Cd2SnGeN4 (No. 31) | the Wannier-Mott model (on r2SCAN's masses and permittivity) (remark: by the Wannier-Mott model) | theoretical exciton binding energy Eb accounted for in the optical band gap 0.01 eV
orthorhombic lithium gallium diselenide | the Wannier-Mott model (on r2SCAN's masses and permittivity) (remark: by the Wannier-Mott model) | theoretical exciton binding energy Eb accounted for in the optical band gap 0.09 eV
In2Te2Se (No. 9) | the Wannier-Mott model (on r2SCAN's masses and permittivity) (remark: by the Wannier-Mott model) | theoretical exciton binding energy Eb accounted for in the optical band gap 0.02 eV
indium aluminum nitride (In2AlN3) (No. 36) | the Wannier-Mott model (on r2SCAN's masses and permittivity) (remark: by the Wannier-Mott model) | theoretical exciton binding energy Eb accounted for in the optical band gap 0.04 eV
MgAl2GeN4 (No. 121) | the Wannier-Mott model (on r2SCAN's masses and permittivity) (remark: by the Wannier-Mott model) | theoretical exciton binding energy Eb accounted for in the optical band gap 0.15 eV
CdAl4Sb4S (No. 160) | the Wannier-Mott model (on r2SCAN's masses and permittivity) (remark: by the Wannier-Mott model) | theoretical exciton binding energy Eb accounted for in the optical band gap 0.02 eV
MgGa2GeN4 (No. 121) | the Wannier-Mott model (on r2SCAN's masses and permittivity) (remark: by the Wannier-Mott model) | theoretical exciton binding energy Eb accounted for in the optical band gap 0.08 eV
CdAlSbS (No. 31) | the Wannier-Mott model (on r2SCAN's masses and permittivity) (remark: by the Wannier-Mott model) | theoretical exciton binding energy Eb accounted for in the optical band gap 0.02 eV